CrNb4Te4 in I4/m
functional: r²SCAN
theoretical density: 7.42 g cm⁻³
energy relative to competing phases: 67 meV per atom
E_coh per atom: 4.64 eV per atom

Lu3Ir2Si3 in Cmcm
functional: r2SCAN+rVV10
theoretical density: 11.63 g cm⁻³
energy relative to competing phases: 22 meV per atom
E_coh per atom: 6.52 eV per atom
total density of states (TDOS) at E_F: 0.39 per eV per atom

CaCu2Al2 in I4/mmm
functional: PBEsol
theoretical density: 4.22 g cm⁻³
total density of states (TDOS) at E_F: 0.52 per eV per atom

SrBeSi in Immm
functional: r2SCAN+rVV10
theoretical density: 3.20 g cm⁻³
E_coh per atom: 3.81 eV per atom
total density of states (TDOS) at E_F: 0.273 per eV per atom